DFT-r2SCAN run on Li2Hf6CON6 (Fm-3m) finished: photon-energy span of the optically clear window above the lowest-lying plasmon mode = 0.82 eV, width of the photon-energy interval showing hyperbolic behaviour = 0.00 eV, chroma √(a*² + b*²) = 26, lightness L* = 40, CIE a* = -5, color coordinate b* = -25
DFT-r2SCAN run on Cu24MgAl7S32 (Cm) finished: photon-energy span of the optically clear window above the lowest-lying plasmon mode = 0.28 eV, width of the photon-energy interval showing hyperbolic behaviour = 0.00 eV, chroma √(a*² + b*²) = 30, lightness L* = 33, CIE a* = 30, color coordinate b* = 5
DFT-r2SCAN run on Cu5NiGa2S8 (P-42m) finished: photon-energy span of the optically clear window above the lowest-lying plasmon mode = 0.00 eV, width of the photon-energy interval showing hyperbolic behaviour = 0.00 eV, chroma √(a*² + b*²) = 9, lightness L* = 41, CIE a* = 4, color coordinate b* = -8
DFT-r2SCAN run on Cu5S2Cl3 (P3m1) finished: photon-energy span of the optically clear window above the lowest-lying plasmon mode = 0.75 eV, width of the photon-energy interval showing hyperbolic behaviour = 0.20 eV, chroma √(a*² + b*²) = 6, lightness L* = 30, CIE a* = -4, color coordinate b* = -4
r2SCAN+rVV10 run on Sr2LaGe3O9 (P-3m1) finished: photon-energy span of the optically clear window above the lowest-lying plasmon mode = 3.15 eV, width of the photon-energy interval showing hyperbolic behaviour = 0.00 eV, chroma √(a*² + b*²) = 31, lightness L* = 14, CIE a* = 23, color coordinate b* = -21
DFT-r2SCAN run on Hf2Al3C4 (P63/mmc) finished: photon-energy span of the optically clear window above the lowest-lying plasmon mode = 0.22 eV, width of the photon-energy interval showing hyperbolic behaviour = 1.08 eV, chroma √(a*² + b*²) = 2, lightness L* = 65, CIE a* = 1, color coordinate b* = -2
DFT-r2SCAN run on MgAlTi6N8 (Fm-3m) finished: photon-energy span of the optically clear window above the lowest-lying plasmon mode = 0.00 eV, width of the photon-energy interval showing hyperbolic behaviour = 0.00 eV, chroma √(a*² + b*²) = 33, lightness L* = 53, CIE a* = 33, color coordinate b* = 3
DFT-r2SCAN run on Hf4CN3 (Cmmm) finished: photon-energy span of the optically clear window above the lowest-lying plasmon mode = 0.00 eV, width of the photon-energy interval showing hyperbolic behaviour = 0.00 eV, chroma √(a*² + b*²) = 35, lightness L* = 92, CIE a* = -7, color coordinate b* = 34